DFT results

Formula & System & Functional & Remark & Result \\
\hline
gaseous [(InF3)2]⁻ & doublet, rearranged, anion of: indium trifluoride dimer & ωB97X-D3(BJ) & - & d(In–In) 3.053 angstrom; minimum In-F distance 1.970 angstrom \\
β-ZrF$_4$ (100) surface & reaction ZrBr2* + F* + HBr(g) → ZrBr3* + HF(g) at a top Zr atom (originally bonded to 6 F), 1.54 nm² supercell & HSE06-D3(BJ)//r²SCAN+rVV10 & not checked against measurements; a state may be metastable & reaction energy for uptake of the ligand 0.48 eV \\